Computed values

According to r²SCAN, an O vacancy near the interface of amorphous HfO2 on amorphous InGaZn4O7 (4.0 Å into the amorphous InGaZn4O7 from interface 1, at a site bonded to 1 In + 3 Zn) (remark: one site in one model; one charge is only metastable; the glass itself may hold the carrier; a nearby site is lower; a lower state of another sort isn't counted; not converged with the cell's size; a lower structure may be missing; the same calculation in HSE06 missed its lab check) has a (+2/+1) charge transition level above the a-InGaZn₄O₇ VBM of 1.99 eV and a (+2/0) charge transition level above the a-InGaZn₄O₇ VBM of 1.57 eV.

According to TASK, V_O near the a-Al₂O₃/a-InGaZn₄O₇ interface (3.8 Å from interface 2 in a-InGaZn₄O₇, coordinated by 1 Ga, 1 In and 1 Zn) (remark: one site in one model; a metastable level in HSE06; the glass itself may hold the carrier; the defect moves or rebonds away from this site; a nearby site is lower; a lower state of another sort isn't counted; not converged with the cell's size; a lower structure may be missing; the same calculation in HSE06 missed its lab check) has a (+2/+1) charge transition level above the a-InGaZn₄O₇ VBM of 0.97 eV.